## low quartz (silica), Na–N complex (Naᵢ–N(O)), charge -1, spin 1/2, about C1 symmetry, nucleus: Na with 3 O at 2.25 to 2.27 Å and 1 N at 2.28 Å, part of the defect, 2.8 Å from the atom with the most spin
HSE results
remark: this charge is never the stable one; the isotropic part lacks core polarization
isotropic ²³Na hyperfine coupling a: 103 MHz
axial ²³Na hyperfine coupling b (A∥ = a + 2b): 8.05 MHz